Simulation summary

HSE06 on r2SCAN geometries gives an O atom (bonded to 3 In; 2.95 Å from the defect) at an O vacancy (charge +2; the missing O was bonded to 1 In, 1 Ga and 1 Zn; nearest metals Ga at 2.1 Å, Zn at 2.1 Å, In at 2.3 Å, In at 3.7 Å and In at 3.8 Å) in amorphous indium gallium zinc oxide with an atomic ratio of In:Ga:Zn = 2:1:1 (remark: such values missed their lab check; a learned potential made the glass) a ¹⁷O quadrupolar coupling constant C_Q of 5.66 MHz.
ωB97M-V/C-PCM//B3LYP-D4 gives aqueous Si-Ge scission with HF as the etching species (Si(GeH3)3-GeH3 cluster for SiGe) (3 added explicit waters, c(etchant) = 1 mol/L, along the associative path) (remark: this method missed its lab check) a Gibbs free energy of the reactant complex relative to the separated reactants at 25 °C of 42.3 kJ mol⁻¹, a Gibbs activation energy ΔG‡ of TS1 measured from the separate reactants (2 H transfers with formation of the Si-F bond, 25 °C) of 127.1 kJ mol⁻¹, a relative free energy ΔG of the adduct IM1 at 25 °C (separated reactants taken as zero) of 107.9 kJ mol⁻¹, a Gibbs free energy of the second intermediate (bond cleaved, new group on the central atom) relative to the separated reactants at 25 °C of 122.1 kJ mol⁻¹, a Gibbs free energy of TS3 (2 H transfers) relative to the separated reactants at 25 °C of 132.5 kJ mol⁻¹ and a G(product complex) − G(separated reactants) at 25 °C of -8.9 kJ mol⁻¹.
ωB97M-V//ωB97X-D3(BJ) predicts that the gas-phase dissociative ionization e⁻ + Mo(cod)(CO)2 → Mo(CO)2 + cod⁺ + 2 e⁻ (cod: 1,5-cyclooctadiene) (remark: not checked against measurements; a ground state's spin is unsure) has a thermochemical onset at 0 K of 11.39 eV.
PBE0-D3(BJ)//ωB97X-D3(BJ) predicts that electron-impact cracking of CCl2Br gas to CCl2⁺ + Br + 2e⁻ (remark: not checked against measurements) has a thermochemical onset at 0 K of 11.43 eV.
binary-encounter-Bethe (BEB) theory on Hartree-Fock orbitals with an ωB97M-V threshold gives gaseous BiO (name: bismuth monoxide) (remark: not checked against measurements) a total cross section for ionization by electron impact at 10 eV of 0.437 Å², a total cross section for ionization by electron impact at 12 eV of 1.02 Å², a total cross section for ionization by electron impact at 15 eV of 1.89 Å², a total cross section for ionization by electron impact at 20 eV of 3.13 Å², a total cross section for ionization by electron impact at 30 eV of 4.70 Å² and a total cross section for ionization by electron impact at 50 eV of 5.69 Å².
r2SCAN predicts that a +2 charged peroxide defect (self-trapped holes) in amorphous InGaZnO4 (on atoms no more than a few Å from an O site at the VB top that originally had one Zn–O bond of 1.91 Å and In–O bonds of 2.04 and 2.10 Å) (remark: a learned potential made the glass; not checked against measurements, and a related check on crystals missed; one site in one model) has a (2+/0) level's depth below the conduction band minimum of 1.37 eV and a (2+/0) level relative to the valence band maximum of 0.02 eV.
PBEsol on HSE06 geometries gives interstitial Fe next to interstitial H in diamond cubic Si (Fd-3m) (charge +1, spin 1, about Cs symmetry, nucleus: Si with 4 Si at 2.36 to 2.37 Å, 3.04 Å from the atom with the most spin) (remark: the isotropic part lacks core polarization) a ²⁹Si isotropic hyperfine coupling constant of -9.72 MHz and an anisotropic ²⁹Si hyperfine constant b (A∥ = a + 2b) of -1.51 MHz.
r2SCAN+rVV10 gives bis(ethylcyclopentadienyl)ruthenium adsorbed on a full inhibitor layer of acetic acid (bound by AcOH → C2H3O2* + ½ H2; 6.7 per nm²), less one molecule per cell, on bare (111) face of copper (simulation cell cross-section 1.48 nm²) a shortest carbon–hydrogen distance, from the molecule to an inhibitor of 2.47 angstrom, a precursor Ru height above the top non-hydrogen atom of the undisturbed layer of 2.6 angstrom and a Bader charge of the adsorbate of 0.02 e.
ωB97X-D3(BJ) predicts that gaseous Si2 (name: disilicon) has a Hirshfeld charge on each Si atom of 0.00 e and a Hirshfeld spin population on each Si atom of 1.
r2SCAN molecular dynamics predicts that a lattice Ge atom given an initial recoil energy in ordered Si0.5Ge0.5 (F-43m) (24.8 eV PKA bonded to 4 Si, 144-atom supercell, 0 K, recoil along [0.75 0.4 1], 54° from the direction to a bonded neighbor, impact parameter 1.3 Å relative to the Ge atom 3.7 Å ahead, single trajectory) has an E_pot(t = 5.48 fs) − E_pot(perfect crystal) of 0.93 eV, an E_pot(t = 8.32 fs) − E_pot(perfect crystal) of 1.80 eV, an E_pot(t = 12.69 fs) − E_pot(perfect crystal) of 3.04 eV, an E_pot(t = 18.74 fs) − E_pot(perfect crystal) of 4.19 eV, an E_pot(t = 26.64 fs) − E_pot(perfect crystal) of 6.33 eV and an E_pot(t = 39.08 fs) − E_pot(perfect crystal) of 10.97 eV.
DD-PBE0 on HSE06 geometries gives N replacing O in rutile SnO2 (charge +2, spin 1/2, about C1 symmetry, nucleus: Sn with 6 O at 2.04 to 2.09 Å, 4.31 Å from the atom with the most spin) (remark: this charge is never the stable one; the isotropic part lacks core polarization) a ¹¹⁹Sn isotropic hyperfine parameter of 20.6 MHz and a ¹¹⁹Sn dipolar hyperfine coupling T (A∥ = a_iso + 2T) of 0.49 MHz.
ωB97M(2)//PBE0-D3(BJ) gives the gas-phase reaction [AlH2F]2 → 2 AlH2F (remark: not checked against measurements) a 298 K dissociation enthalpy of 178.0 kJ mol⁻¹.
r2SCAN+rVV10 gives wurtzite-structure AlN containing 8.33 at.% calcium and 8.33 at.% hafnium relative to total cations ((0001) film, biaxial strain ε = 0%, one Al40Ca4Hf4N48 quasirandom cell, no domain walls) a piezoelectric tensor component e33 at fixed internal coordinates of -0.46 C/m2, an internal-strain term of e33 of 2.19 C/m2 and a clamped-ion C33 of 420 GPa.
ωB97M-V//ωB97X-D3(BJ) gives gaseous HfCl3(NEt2) (name: trichloro(diethylamido)hafnium) a Hf 5d character of the added electron's orbital in the geometry-optimised anion of 64 %, a Hf 6s character of the added electron's orbital in the geometry-optimised anion of 18 %, a Cl 3p character of the added electron's orbital in the geometry-optimised anion of 8 %, a weight of the relaxed anion's excess-electron orbital outside the span of the occupied free-atom shells of 8 % and a root-mean-square orbital radius r_rms of the excess electron (relaxed anion) of 1.8 angstrom.
PBE0-D3(BJ)//ωB97X-D3(BJ) gives the gas-phase reaction SiCl3(CH2CH2CH3) + SiH3OH → SiCl2(OSiH3)(CH2CH2CH3) + HCl (second reactant: a molecular model of a lone silanol, in its smallest model; surface modeled: silica) (remark: not checked against measurements) a ΔH_rxn at 298 K of -29.6 kJ mol⁻¹.
PBEsol on HSE06 geometries predicts that the Cl-vacancy pair (Cl_C–V_Si) in 4H-SiC (P63mc) (4H polytype, charge 0, spin 1/2, on the hexagonal site of C and the quasi-cubic site of Si, about C1 symmetry, nucleus: Cl with 3 Si at 2.26 to 2.28 Å, part of the defect, 3.02 Å from the atom with the most spin) (remark: the isotropic part lacks core polarization; in a test radical the isotropic part was over 25% off the all-electron value) has an a_iso(³⁵Cl) of -5.02 MHz and a ³⁵Cl dipolar hyperfine constant T (A∥ = a_iso + 2T) of 0.40 MHz.
scalar-relativistic ωB97M-V gives an isolated system of one neutral gallium atom and one neutral molybdenum atom (zero of energy at infinitely separated atoms, lowest electronic state obtained) (remark: not checked against measurements) an energy relative to the separated atoms at R = 0.7 Å of 600.5 eV, an energy relative to the separated atoms at R = 0.8 Å of 356.8 eV, an energy relative to the separated atoms at R = 0.9 Å of 223.0 eV, an energy relative to the separated atoms at R = 1 Å of 142.7 eV, an energy relative to the separated atoms at R = 1.1 Å of 92.20 eV and an energy relative to the separated atoms at R = 1.2 Å of 59.93 eV.
rev-vdW-DF2 predicts that Ir(CF3C(O)CC(CF3)O)/Ir(211) has a q_Bader(ads) of -0.56 e, a ΔΦ (after minus before adsorption) at one adsorbate per 1.82 nm² of 0.14 eV and a maximum harmonic vibrational wavenumber of the adsorbate of 1410 cm^-1.
r2SCAN predicts that Ti at the Σ11 (113) symmetric tilt boundary about [1-10] in fcc Rh (solute concentration per unit boundary area: 1.19 nm⁻²) (remark: this method missed its lab check) has an impurity segregation energy at its preferred segregation site, relative to its preferred site in bulk rhodium (negative if bound) of -0.05 eV.
scalar-relativistic r2SCAN gives an isolated system of one neutral ruthenium atom and one neutral mercury atom (lowest-energy electronic solution found) an energy of the second-lowest electron configuration found relative to the lowest at r = 0.4 Å of 0.28 eV, an energy of the second-lowest electron configuration found relative to the lowest at r = 0.45 Å of 0.37 eV, an energy of the second-lowest electron configuration found relative to the lowest at r = 0.6 Å of 0.85 eV, an energy of the second-lowest electron configuration found relative to the lowest at r = 0.7 Å of 0.43 eV, an energy of the second-lowest electron configuration found relative to the lowest at r = 0.8 Å of 0.03 eV and an energy of the second-lowest electron configuration found relative to the lowest at r = 0.9 Å of 0.33 eV.
r2SCAN predicts that an O atom (bonded to 3 Ga; 2.55 Å from the defect) at interstitial H (charge +1; as a hydroxyl; nearest metals Ga at 2.4 Å, Ga at 2.6 Å, Ga at 2.6 Å, Ga at 3.1 Å and Ga at 3.4 Å) in non-crystalline Ga2O3 (remark: not checked against measurements; a learned potential made the glass; includes a lasting rearrangement of the glass; without the cell's charged background, about 0.2 eV higher per unit of positive charge; with the core hole its sign may differ) has an O 1s binding energy shift without final-state effects, relative to the O average in the defect-free film of 0.17 eV and an initial-state O 1s core-level binding energy shift relative to the same atom in the defect-free structure of 0.15 eV.
PBE0-D3(BJ) gives the gas-phase reaction MoO2F2 + H2 → MoO2HF + HF (remark: not checked against measurements) a Δ‡H (one step, 298 K, from separated reactants) of 150.0 kJ mol⁻¹ and an activation entropy ΔS‡ at 298 K and 1 bar, elementary step, referenced to the isolated reactants of -114 J/(mol K).
transition-state theory on r2SCAN+rVV10 predicts that the reaction O-H* + GaMe3 → O-GaMe2* + CH4 (GaMe3 = trimethylgallium) on a-HfO2 (6.7 OH/nm²) (surface cell area 1.19 nm², p = 10 Pa) (remark: not checked against measurements; one patch of a glass that a learned potential made) has an Arrhenius activation energy for product desorption into the gas phase at 250 °C of 0.11 eV, a log10 of the pre-exponential of the product desorption step in s⁻¹ at 250 °C of 12.6 and a log10 of the first-order rate constant for desorption of the gaseous product in s⁻¹ at 250 °C of 11.6.
r2SCAN predicts that Hf2Pd2In (P4/mbm) has a unit-cell parameter a of 7.497 angstrom and a lattice constant c of 3.369 angstrom.